When Cs2ZrF4Cl2 (P4/mmm) is calculated with DFT (PBE) (remark: doubtful), the atomic volume is 27.6 A^3/atom.
When the tin molybdenum telluride SnMoTe<sub>4</sub> (P2<sub>1</sub>/m, no. 11) (pressurized to 1 GPa) is calculated with DFT-LDA, the density of states within about 0.4 eV of the Fermi energy is 0.613 states/eV per atom.